Calculated properties

Formula  Space group  Method  Result
WMoTe2S2  P-6m2  r2SCAN+rVV10  root mean square atomic displacement (W, ∥ c, 298 K) 0.069 Å; square root of the mean-square displacement (MSD) of W along an axis normal to c at 298 K 0.065 Å; root mean square atomic displacement (Mo, ∥ c, 298 K) 0.063 Å; square root of the mean-square displacement (MSD) of Mo along an axis normal to c at 298 K 0.074 Å; root mean square atomic displacement (Te, ∥ c, 298 K) 0.074 Å; square root of the mean-square displacement (MSD) of Te along an axis normal to c at 298 K 0.075 Å
Sr3CuIrO6  C2/c  r2SCAN meta-GGA  u_rms(Sr) along a at 298 K 0.078 Å; rms vibrational amplitude of Sr in the b direction at 298 K 0.079 Å; root mean square atomic displacement (Sr, ∥ c, 298 K) 0.075 Å; u_rms(Cu) along a at 298 K 0.072 Å; rms vibrational amplitude of Cu in the b direction at 298 K 0.090 Å; root mean square atomic displacement (Cu, ∥ c, 298 K) 0.072 Å
Pr4NS3Cl3  P63mc  r2SCAN meta-GGA  root mean square atomic displacement (Pr, ∥ c, 298 K) 0.102 Å; square root of the mean-square displacement (MSD) of Pr along an axis normal to c at 298 K 0.114 Å; root mean square atomic displacement (N, ∥ c, 298 K) 0.089 Å; square root of the mean-square displacement (MSD) of N along an axis normal to c at 298 K 0.089 Å; root mean square atomic displacement (S, ∥ c, 298 K) 0.110 Å; square root of the mean-square displacement (MSD) of S along an axis normal to c at 298 K 0.118 Å
BaTm2NiO5  Immm  r2SCAN+U  u_rms(Ni) along a at 298 K 0.048 Å; rms vibrational amplitude of Ni in the b direction at 298 K 0.085 Å; root mean square atomic displacement (Ni, ∥ c, 298 K) 0.074 Å; u_rms(O) along a at 298 K 0.085 Å; rms vibrational amplitude of O in the b direction at 298 K 0.091 Å; root mean square atomic displacement (O, ∥ c, 298 K) 0.081 Å
Sc3ZrO6  P21/m  r2SCAN meta-GGA  u_rms(O) along a at 298 K 0.067 Å; rms vibrational amplitude of O in the b direction at 298 K 0.070 Å; root mean square atomic displacement (O, ∥ c, 298 K) 0.067 Å
Ti2GeSi3  C2221  r2SCAN meta-GGA  u_rms(Ti) along a at 298 K 0.055 Å; rms vibrational amplitude of Ti in the b direction at 298 K 0.061 Å; root mean square atomic displacement (Ti, ∥ c, 298 K) 0.055 Å; u_rms(Ge) along a at 298 K 0.068 Å; rms vibrational amplitude of Ge in the b direction at 298 K 0.073 Å; root mean square atomic displacement (Ge, ∥ c, 298 K) 0.064 Å
MgZnPdF6  P-31c  r2SCAN meta-GGA  root mean square atomic displacement (Mg, ∥ c, 298 K) 0.097 Å; square root of the mean-square displacement (MSD) of Mg along an axis normal to c at 298 K 0.080 Å; root mean square atomic displacement (Zn, ∥ c, 298 K) 0.102 Å; square root of the mean-square displacement (MSD) of Zn along an axis normal to c at 298 K 0.080 Å; root mean square atomic displacement (Pd, ∥ c, 298 K) 0.074 Å; square root of the mean-square displacement (MSD) of Pd along an axis normal to c at 298 K 0.076 Å
CoPdTeO6  P-31c  r2SCAN+U  root mean square atomic displacement (Co, ∥ c, 298 K) 0.078 Å; square root of the mean-square displacement (MSD) of Co along an axis normal to c at 298 K 0.070 Å; root mean square atomic displacement (Pd, ∥ c, 298 K) 0.062 Å; square root of the mean-square displacement (MSD) of Pd along an axis normal to c at 298 K 0.050 Å; root mean square atomic displacement (Te, ∥ c, 298 K) 0.062 Å; square root of the mean-square displacement (MSD) of Te along an axis normal to c at 298 K 0.051 Å
Fe4O5  Cmcm  r2SCAN+U  u_rms(Fe) along a at 298 K 0.069 Å; rms vibrational amplitude of Fe in the b direction at 298 K 0.072 Å; root mean square atomic displacement (Fe, ∥ c, 298 K) 0.074 Å; u_rms(O) along a at 298 K 0.076 Å; rms vibrational amplitude of O in the b direction at 298 K 0.075 Å; root mean square atomic displacement (O, ∥ c, 298 K) 0.077 Å
Ag2MgF8  P21/c  r2SCAN meta-GGA  u_rms(Ag) along a at 298 K 0.100 Å; rms vibrational amplitude of Ag in the b direction at 298 K 0.111 Å; root mean square atomic displacement (Ag, ∥ c, 298 K) 0.097 Å; u_rms(Mg) along a at 298 K 0.098 Å; rms vibrational amplitude of Mg in the b direction at 298 K 0.123 Å; root mean square atomic displacement (Mg, ∥ c, 298 K) 0.095 Å
Cu2InBSe4  I-4  r2SCAN meta-GGA  root mean square atomic displacement (Se, ∥ c, 298 K) 0.092 Å; square root of the mean-square displacement (MSD) of Se along an axis normal to c at 298 K 0.090 Å
Ge2SiSe4  P21/c  r2SCAN+rVV10  u_rms(Se) along a at 298 K 0.127 Å; rms vibrational amplitude of Se in the b direction at 298 K 0.132 Å; root mean square atomic displacement (Se, ∥ c, 298 K) 0.126 Å
Cs2MgCl4  Pnma  r2SCAN+rVV10  u_rms(Cl) along a at 298 K 0.184 Å; rms vibrational amplitude of Cl in the b direction at 298 K 0.220 Å; root mean square atomic displacement (Cl, ∥ c, 298 K) 0.230 Å
Na2BaSi2O6  P21  r2SCAN meta-GGA  u_rms(Na) along a at 298 K 0.137 Å; rms vibrational amplitude of Na in the b direction at 298 K 0.109 Å; root mean square atomic displacement (Na, ∥ c, 298 K) 0.118 Å; u_rms(Ba) along a at 298 K 0.103 Å; rms vibrational amplitude of Ba in the b direction at 298 K 0.099 Å; root mean square atomic displacement (Ba, ∥ c, 298 K) 0.088 Å
TaVC2  R-3m  r2SCAN meta-GGA  root mean square atomic displacement (Ta, ∥ c, 298 K) 0.055 Å; square root of the mean-square displacement (MSD) of Ta along an axis normal to c at 298 K 0.047 Å; root mean square atomic displacement (V, ∥ c, 298 K) 0.054 Å; square root of the mean-square displacement (MSD) of V along an axis normal to c at 298 K 0.064 Å; root mean square atomic displacement (C, ∥ c, 298 K) 0.056 Å; square root of the mean-square displacement (MSD) of C along an axis normal to c at 298 K 0.056 Å
orthorhombic Y3Ge5  -  r2SCAN meta-GGA  u_rms(Y) along a at 298 K 0.079 Å; rms vibrational amplitude of Y in the b direction at 298 K 0.080 Å; root mean square atomic displacement (Y, ∥ c, 298 K) 0.081 Å; u_rms(Ge) along a at 298 K 0.099 Å; rms vibrational amplitude of Ge in the b direction at 298 K 0.101 Å; root mean square atomic displacement (Ge, ∥ c, 298 K) 0.097 Å